Calculated properties

formula	system	method	remark	mean polar displacement of Ti along a [Å]	mean polar displacement of Ti along b [Å]	mean polar displacement of Ti along c [Å]
rutile TiO2 with 1 Ti replaced by Mg and 1 oxygen vacancy in a supercell of 12 formula units	lowest-energy config. found, stress = 0, SG Pm, ideal rutile axes a ≤ b	LDA	not checked against measurements; undoped rutile TiO2 comes out much too soft; includes local shifts around the defects	0.004	0.004	0.065